Computed values

## amorphous SiO2 with 4.1 OH groups/nm², surface O atom (bonded to Si, and to Si of the adsorbate; 0.4 Å below the adsorbate-free surface's top heavy atom) beside the adsorbed product of the step O-H* + SiMe3Cl → O-SiMe2Cl* + CH4, at a coverage of 0.69/nm²
r²SCAN on r²SCAN+rVV10 geometries results
remark: one small patch, and a learned potential made the glass; the surface is metastable, as it has a lower form; the product may have lower forms
Bader charge of O (ground state): -1.63 e
Bader charge of O (with the core hole, counting its charge): -0.91 e

## hydroxylated monoclinic HfO2(-111), with 2.3 terminal OH and 2.3 bridging OH per nm², surface O atom (bonded to Hf, and to Si of the adsorbate; 0.1 Å above the adsorbate-free surface's top heavy atom) beside reacted Si(nPr)Cl3 (split into C3H7Cl2Si (on Hf and O) and Cl (on Hf)), coverage 0.76 per nm²
r²SCAN on r²SCAN+rVV10 geometries results
remark: other products may be lower
Bader charge of O (ground state): -1.49 e
Bader charge of O (with the core hole, counting its charge): -0.86 e

## InGaZnO4 (IGZO) (P2/m, No. 10), H–Zn complex (H_{i}–Zn_{Ga}), ordered rows of gallium and zinc, defect charge 0
DFT (r2SCAN) results
Bader charge of O (one atom 5.1 Å from the defect's centre): -1.31 e

## α-Al2O3 (0001) (hydroxylated, bridging OH: 15.3 nm⁻²), surface O atom (bonded to H and 2 Al, and to Ga of the adsorbate; donating 2 H bonds to O; 0.1 Å above the adsorbate-free surface's top heavy atom) beside intact adsorbed GaEt3, at a coverage of 0.73/nm²
r²SCAN on r²SCAN+rVV10 geometries results
Bader charge of O (ground state): -1.48 e
Bader charge of O (with the core hole, counting its charge): -0.93 e